Calculated properties

crystal	system	functional	remark	net N gain per ALD cycle at a substrate temperature of 400 °C [atoms/nm²]	net Ti gain per ALD cycle at a substrate temperature of 400 °C [atoms/nm²]
thermal ALD, film: TiN, starting surface: TiN(100), mixed N/Ti termination, pulse sequence: TiI4, H2, NH3	doses: 10 Pa for 2 s then 100 Pa for 10 s then 100 Pa for 10 s, with 5 s purges	a mean-field microkinetic model on r²SCAN+rVV10//rev-vdW-DF2 (worse than guessing on published processes)	this model missed its lab check; the model lacks some of a nitride's states, so a lack of growth may be false; no growth of TiN; that may be false, as this functional puts deposition too far uphill	0.00	0.00